First-principles data

formula; case; theory; remark; principal ¹³⁹La hyperfine coupling of smallest magnitude [MHz]; lanthanum-139 principal hyperfine constant A_2 (second largest in magnitude) [MHz]; eigenvalue of the ¹³⁹La hyperfine interaction tensor with the largest absolute value [MHz]
hexagonal lanthanum oxide; Zr–vacancy defect pair (ZrLa–VO), charge 0, spin 1/2, on the O site with 4 La at a mean 2.39 Å, about Cs symmetry, nucleus: La with 6 O at 2.34 to 2.78 Å, 3.76 Å from the atom with the most spin; HSE06; "hardly checked against measurements for such a metal; this charge is never the stable one; the orbital term is left out, and may be large; the isotropic part lacks core polarization"; 80.1; 84.9; 119